r2SCAN run on FeNi3P2 (Pn-3m) finished: calculated VBM–CBM gap = 0.00 eV
r2SCAN run on InAlTeO₆ (P4₂nm) finished: mass density = 6.16 g/cm^3, energy above the lowest-energy combination of other phases = 58 meV/atom, cohesion energy = 4.73 eV per atom
r²SCAN+U run on LiFe₃O₄ (lithium iron oxide) (P1̄) finished: mean atomic volume = 9.8 A^3/atom
r2SCAN run on Na₁₄Bi₅ intermetallic (I4/m) finished: formation energy from the elements = -0.48 eV per atom
r2SCAN run on Cs₃SbF₆ (R3) finished: mass density = 4.47 g/cm^3, energy above the lowest-energy combination of other phases = 48 meV/atom, cohesion energy = 3.76 eV per atom
r²SCAN+D4 run on PSO₂F₅ (P1) finished: net magnetization = 0.00 μB per atom
r2SCAN run on LiBaF₃ (lithium barium fluoride) (P6₃/mmc) finished: calculated VBM–CBM gap = 8.13 eV; vs observed: LiBaF3 (Pm-3m): band gap = 9.8 eV
PBE run on NaBaSbO₃ (P6₃) finished: net magnetization = 0.00 μB per atom